{"compound": "clean (101) face of TiO2 in the anatase structure", "system": "Si atom (bonded to 2 H and 2 Cl) of intact adsorbed SiH2Cl2, surface coverage 0.86 nm⁻²", "method": "r²SCAN on r²SCAN+rVV10 geometries", "remark": "at best metastable, as a reacted form is lower", "Bader charge of Si (ground state) [e]": 2.74, "Bader charge of Si (with the core hole, counting its charge) [e]": 1.97, "adsorbate's gain of Bader electrons with the core hole (which overstates the charge transfer)": 0.10}
{"compound": "H/Si(110) (1 ML, one H on each top Si)", "system": "N atom (in F2HN, which has no bond to the surface; bonded to H and 2 F; donating an H bond to F) of reacted NF3 (split into F2HN (with H from the slab, with no bond to the surface) and F (on Si)), surface coverage 0.80 nm⁻²", "method": "r²SCAN+rVV10", "remark": "other products may be lower", "bond length N-H [Å]": 1.03, "bond length N-F [Å]": 1.41, "hydrogen-bond length from H to its acceptor (donated to F) [Å]": 2.02, "height above the adsorbate-free surface's top heavy atom [Å]": 3.8}
{"compound": "rock-salt MgO", "system": "Os atom occupying a Mg lattice site, charge +2, spin 1, about D4h symmetry, nucleus: O with 6 Mg at 2.05 to 2.13 Å, 4.68 Å from the atom with the most spin, mean of 16 alike", "method": "DD-PBE0 on HSE06 geometries", "isotropic ¹⁷O hyperfine coupling a [MHz]": -0.19, "axial ¹⁷O hyperfine coupling b (A∥ = a + 2b) [MHz]": -0.17, "quadrupole coupling eQVzz/h of ¹⁷O [MHz]": -0.22, "net spin on the atom (in its Voronoi cell) [electrons]": 0.001}
{"compound": "wurtzite ZnO", "space_group": "P63mc", "system": "Cu on Zn's site next to In on Zn's site, charge +1, spin 1/2, about C1 symmetry, nucleus: O with 1 Cu at 1.91 Å and 3 Zn at 1.95 to 2.01 Å, 1.91 Å from the atom with the most spin", "method": "DFT-HSE06", "principal ¹⁷O hyperfine value (smallest in size) [MHz]": -6.56, "principal ¹⁷O hyperfine value (middle in size) [MHz]": -7.13, "principal ¹⁷O hyperfine value (largest in size) [MHz]": -39.2, "core-polarization part of the isotropic ¹⁷O hyperfine coupling [MHz]": 8.36}
{"compound": "transition state for the gas-phase abstraction reaction HfF4 + GeH3 → HfF3 + GeH3F", "system": "reaction path with spin multiplicity 2", "method": "ωB97X-D3(BJ)", "magnitude of the imaginary frequency [cm-1]": 39, "Hf-Ge distance (additional bond between the two reactants) [Å]": 3.31, "Hf-Ge Mayer bond order (additional bond between the two reactants)": 0.26, "total Hirshfeld charge on the first reactant's atoms [e]": -0.31, "net spin population on the first reactant's atoms": 0.81}
{"compound": "low-density a-SiO2 with one extra Ni atom", "system": "EF = (E_VBM + E_CBM)/2", "method": "DFT-r2SCAN", "remark": "not checked against measurements; the glass is a bond-switching model; a higher charge may be more stable", "most stable charge state [e]": 1}
{"compound": "reaction N2H4* → 2 NH2* on Ru(0001) precovered with 1.3 cod per nm²", "system": "1.59 nm² cell, cod: 1,5-cyclooctadiene", "method": "RPBE//rev-vdW-DF2", "remark": "any barrier to entering the layer is left out", "energy of the transition state relative to the gas-phase reactant [eV]": -0.14}
{"compound": "β-Si3N4(0001) at 6.0 Si-H/nm² plus 6.0 NH/nm²", "system": "etch step (*N)2(*NH)SiH + HF(g) → (*N)2SiHF···*NH2 (HF adding across the Si-N back bond (to *NH)), periodic slab with a lateral area of 1.50 nm²", "method": "transition-state theory on r²SCAN+rVV10", "remark": "this method missed its lab check on barriers", "log10 of the rate of crossing the barrier in s⁻¹ (from the gas at 1 Torr, per free site, 25 °C)": -8.5, "log10 of the rate of crossing the barrier in s⁻¹ (from the gas at 1 Torr, per free site, 250 °C)": -3.9, "log10 of the rate of crossing the barrier in s⁻¹ (from the gas at 1 Torr, per free site, 600 °C)": -1.4, "log10 of the rate constant of crossing the barrier in s⁻¹ (from the adsorbed state, 25 °C)": -6.6, "log10 of the rate constant of crossing the barrier in s⁻¹ (from the adsorbed state, 250 °C)": 1.4, "log10 of the rate constant of crossing the barrier in s⁻¹ (from the adsorbed state, 600 °C)": 5.6}
{"compound": "α-cristobalite SiO2(101) with 4.9 single silanols per nm²", "system": "reaction O-SbCl2* + Sb(SiMe3)3 → O-SbCl(Sb(SiMe3)2)* + SiMe3Cl (ligand swap with a co-reactant; following O-H* + SbCl3 → O-SbCl2* + HCl; the grafted Sb is bonded to one O of the surface), 1.63 nm² cell", "method": "rev-vdW-DF2//r²SCAN+rVV10", "remark": "not checked against measurements", "adsorption energy before reaction (negative if bound) [eV]": -0.96, "reaction energy (from the separated reactants to the separated products) [eV]": -0.92, "reaction energy (from the separated reactants to the adsorbed products, before desorption) [eV]": -1.55, "desorption energy of the gaseous product [eV]": 0.63}
{"compound": "thermal ALD TiSi2 from Ti(CH3)Cl3 + SiH3N(CH3)2 (in that order) on Si/Ti-terminated C54-TiSi2(131), a < b < c convention", "system": "doses: 10 Pa for 2 s then 100 Pa for 10 s, with 5 s purges", "method": "a mean-field microkinetic model on RPBE//rev-vdW-DF2 (worse than guessing on published processes)", "remark": "this model missed its lab check; growth from the precursor alone may be false; the model has no sink for the precursor's carbon, so any that stays limits growth; saturation is unsure, as dense layers rebuild the surface; no growth of TiSi2, with solid C favoured; that may be false, as this functional puts deposition too far uphill", "net Si growth per cycle (100 °C) [atoms/nm²]": 0.00, "net Ti growth per cycle (100 °C) [atoms/nm²]": 0.00, "net Si growth per cycle (200 °C) [atoms/nm²]": 0.013, "net Ti growth per cycle (200 °C) [atoms/nm²]": 0.0063, "net Si growth per cycle (300 °C) [atoms/nm²]": 0.00, "net Ti growth per cycle (300 °C) [atoms/nm²]": 0.00}
{"compound": "Cl-covered Ge(110)", "system": "reaction Si2H6(g) + Cl* → SiH3* + SiH3Cl(g) (exchange with a surface group; the two bonds swap partners) at a surface Ge atom, 1.36 nm² cell", "method": "r²SCAN+rVV10", "remark": "includes the strain of a crowded layer", "zero-point correction to the adsorption energy before reaction [eV]": 0.01, "zero-point correction to the reaction energy (from the separated reactants to the separated products) [eV]": 0.05}
{"compound": "gaseous ZrCp2", "system": "name: bis(cyclopentadienyl)zirconium", "method": "G0W0@ωB97X-D3(BJ)//ωB97X-D3(BJ)", "remark": "not checked against measurements", "binding energy of occupied level 7 (counted from the highest, with levels of like energy grouped) [eV]": 12.9, "binding energy of occupied level 8 (counted from the highest, with levels of like energy grouped) [eV]": 13.2, "binding energy of occupied level 9 (counted from the highest, with levels of like energy grouped) [eV]": 13.5, "binding energy of occupied level 10 (counted from the highest, with levels of like energy grouped) [eV]": 17.3, "binding energy of occupied level 11 (counted from the highest, with levels of like energy grouped) [eV]": 17.8, "binding energy of occupied level 12 (counted from the highest, with levels of like energy grouped) [eV]": 22.2}
{"compound": "the reaction SiBrI2* → SiBrI* + I* on Sc/Si-terminated ScSi(010) (axes c < a < b)", "method": "rev-vdW-DF2", "remark": "this method missed its lab check; further bonds break past the saddle", "activation barrier from the adsorbed reactant [eV]": 0.03}
{"compound": "interstitial H near the interface of Al2O3 on cation-terminated In0.5Ga0.5As(001)", "system": "0.6 Å into the amorphous Al2O3 from interface 1, the upper cation-terminated (001) face of In0.5Ga0.5As against Al2O3, bonded to 1 O at charge +1, bonded to 1 O at charge -1, Fermi level at the VBM of In0.5Ga0.5As, against H2 molecules", "method": "HISS", "remark": "one site in one model; includes a wider rearrangement of the stack; the H stays a proton, with its electrons on the stack's own atoms; not checked against measurements", "formation energy (charge -1) [eV]": 1.96}
{"compound": "bare Au(111)", "system": "ordered monolayer of the sulfonic acid C4H10O3S (R-SO3H → RSO3* + ½ H2, R = butyl), 3.43 molecules per nm², 1 per cell", "method": "optB88-vdW on rev-vdW-DF2 geometries", "remark": "this kind of calculation missed its lab check; such changes were mostly too negative; noisy by about 0.05 eV; without the herringbone reconstruction", "change in work function on coating [eV]": 0.80}
{"compound": "antiparallel bilayer of MoGe2N4 in AbBcBbA AcCbCcA stacking", "system": "site letters run upward through the stack, cations lowercase and anions uppercase", "method": "rev-vdW-DF2", "remark": "not checked against measurements", "energy relative to AbBcBbA BaAcAaB stacking [meV per unit cell]": 81.46, "interlayer spacing between the facing atomic planes [Å]": 3.444}
{"compound": "amorphous phase of In-Ga-Zn-O with 2:3:1 cation stoichiometry", "system": "In atom (neighbours O at 2.01, 2.05, 2.05 and 2.14 Å; nearest metal Ga at 3.25 Å; 2.36 Å from the defect) at an O vacancy (charge +2; the missing O was bonded to 3 In; nearest metals In at 2.2 Å, In at 2.4 Å, In at 2.7 Å, Ga at 2.8 Å and Zn at 3.3 Å)", "method": "DFT-r2SCAN", "remark": "such values missed their lab check, which had only other elements; a learned potential made the glass", "quadrupole coupling C_Q of ¹¹⁵In [MHz]": 300, "field-gradient asymmetry η": 0.41}
{"compound": "fully NH-covered TiN(111), with NH on the N sites that continue the bulk lattice", "system": "Zr atom (in Cl3Zr; bonded to 3 Cl, and to 3 N of the surface) of the adsorbed product of the step N-H* + ZrCl4 → N-ZrCl3* + HCl, surface coverage 1.08 nm⁻²", "method": "r²SCAN ΔSCF on r²SCAN+rVV10 geometries", "remark": "its lab check passed, but had no case like this; an idealized termination; its calibration, in a metal, may not carry over; the product may have lower forms; less sure for a transition metal in a compound", "core-level Zr 3d5/2 binding energy (from the Fermi level, calibrated to one measured line) [eV]": 181.15}
{"compound": "zinc-blende Al0.67Sc0.33N co-doped with 2.08% Si on the cation sublattice and 2.08% C on the anion sublattice", "system": "relaxed lattice parameters and positions (zero stress), one Al31Sc16SiCN47 SQS, no configurational averaging", "method": "r²SCAN+rVV10", "mean Bader charge of Al [e]": 2.48, "mean Bader charge of Sc [e]": 1.87, "mean Bader charge of Si [e]": 3.04, "mean Bader charge of N [e]": -2.27, "mean Bader charge of C [e]": -2.98}
{"compound": "oxygen vacancy with incorporated fluorine near the interface between amorphous HfO2 and the amorphous InGaZnO4 beneath it", "system": "depth in a-HfO2 = 0.0 Å, relative to interface 1", "method": "DFT-r2SCAN", "remark": "one site in one model; includes a wider rearrangement of the stack; a lower structure may be missing; not checked against measurements", "binding energy (positive if bound) relative to interstitial F 5.5 Å into the amorphous HfO2 (Fermi level at the VBM of amorphous InGaZnO4) [eV]": 1.02, "binding energy (positive if bound) relative to interstitial F 5.5 Å into the amorphous HfO2 (Fermi level at mid-gap of amorphous InGaZnO4) [eV]": 1.02}
{"compound": "cassiterite (SnO2)", "system": "C atom occupying an O lattice site, charge +3, spin 1/2, about C1 symmetry, nucleus: O with 1 C at 1.38 Å and 2 Sn at 2.25 to 2.29 Å, 1.38 Å from the atom with the most spin", "method": "r²SCAN on HSE06 geometries", "remark": "this charge is never the stable one; a lower, rearranged state exists; in a test radical the isotropic part was over 25% off the all-electron value", "isotropic ¹⁷O hyperfine coupling a [MHz]": -9.83, "axial ¹⁷O hyperfine coupling b (A∥ = a + 2b) [MHz]": -7.56}
{"compound": "NbB2", "space_group": "P6/mmm", "system": "Cl migration by the interstitial mechanism, in the fastest direction, along [001], under 1 bar each of HCl and H2, as if the solution stayed dilute and no compound formed", "method": "RPBE + harmonic transition-state theory on rescaled r²SCAN geometries and vibrations", "remark": "not checked against measurements; the real crystal is probably full of vacancies, unlike this ideal one; the small cell strains the interstitial, raising its energy; the small cell strains the saddle, raising its energy", "log10 of the permeability in atoms/(m s) (100 °C)": -157.8, "log10 of the permeability in atoms/(m s) (400 °C)": -79.8, "log10 of the permeability in atoms/(m s) (800 °C)": -43.7}
{"compound": "crystalline Si3Ge (P-4m2) with 3.8×10²⁰ cm⁻³ of Tl impurities at 1.04% Si-site occupancy", "system": "ordered-alloy crystal, periodically repeated neutral dopant, C2v site next to 2 Si and 2 Ge, fixed undoped r2SCAN cell", "method": "DFT-r2SCAN", "remark": "not checked against measurements; another form is close in energy, and other methods may prefer it", "lattice strain along c if the cell were freed [%]": 0.197, "lattice strain perpendicular to c if the cell were freed [%]": 0.149, "linear lattice strain per dopant density [Å³]": 4.38, "calculated change in the band gap from the dopants' lattice strain alone [eV]": 0.009}
{"compound": "layered hexagonal AlN co-doped with 2.08 cat% Li and 4.17 cat% Hf, held flat", "system": "relaxed lattice parameters and positions (zero stress), one Al45Hf2LiN48 SQS, no configurational averaging", "method": "HSE06 on r²SCAN+rVV10 geometries", "remark": "not checked against measurements", "highest filled level relative to the wurtzite phase's (aligned at the anions) [eV]": 0.47, "lowest empty level relative to the wurtzite phase's (aligned at the anions) [eV]": 0.30}